La6GeAs3S2 [C2/m] by r2SCAN+rVV10 => shortest La–S distance 3.01 Å, shortest La–As distance 3.02 Å, shortest La–Ge distance 3.03 Å
Ni12SrSi6 [R-3m] by r2SCAN => shortest Ni–Si distance 2.23 Å, shortest Sr–Ni distance 3.21 Å
La7As5P [Cmcm] by r2SCAN+rVV10 => shortest La–As distance 2.93 Å, shortest La–P distance 3.01 Å
CsSbTeO6 [P312] by r2SCAN => shortest Te–O distance 1.94 Å, shortest Sb–O distance 2.00 Å, shortest Cs–O distance 3.08 Å
Sn2ScLa2 [Immm] by r2SCAN => shortest Sc–Sn distance 2.95 Å, shortest La–Sn distance 3.42 Å
Sn4Zn4Y3 [Immm] by r2SCAN => shortest Zn–Sn distance 2.52 Å, shortest Y–Sn distance 3.24 Å, shortest Y–Zn distance 3.31 Å
Zn2YCa2 [P4/mbm] by r2SCAN => smallest zinc–zinc separation d_min 2.47 Å, shortest Y–Zn distance 2.98 Å, shortest Ca–Zn distance 3.30 Å
TiCrNaO4 [Imma] by r2SCAN+U => shortest Ti–O distance 1.96 Å, shortest Cr–O distance 2.01 Å, shortest Na–O distance 2.14 Å
Sn4Ag4La3 [Immm] by r2SCAN => shortest Ag–Sn distance 2.79 Å, shortest La–Sn distance 3.30 Å, shortest La–Ag distance 3.36 Å
LiEu2AlSi2 [Ibam] by r2SCAN => shortest Al–Si distance 2.59 Å, shortest Li–Si distance 2.68 Å, shortest Eu–Si distance 3.14 Å
RbNa(SH)2 [I4/m] by r2SCAN => shortest H–S distance 1.35 Å, shortest Na–S distance 2.77 Å, shortest Rb–S distance 3.52 Å
Cu2PtPd8 [C2/m] by r2SCAN => shortest Pd–Cu distance 2.69 Å, shortest Pd–Pt distance 2.69 Å, smallest palladium–palladium separation d_min 2.70 Å
GaCuFe2 [I4/mmm] by r2SCAN => shortest Cu–Ga distance 2.51 Å, smallest iron–iron separation d_min 2.51 Å
Al2Zn3Mg2 [C2/m] by r2SCAN => shortest Mg–Zn distance 2.78 Å, shortest Zn–Al distance 2.78 Å
IrNi4Co4 [I4/mmm] by r2SCAN => smallest cobalt–cobalt separation d_min 2.39 Å, smallest nickel–nickel separation d_min 2.46 Å, shortest Co–Ir distance 2.53 Å
BiCa3I3 [Pm-3m] by r2SCAN+rVV10 => shortest Ca–Bi distance 3.18 Å, shortest Ca–I distance 3.18 Å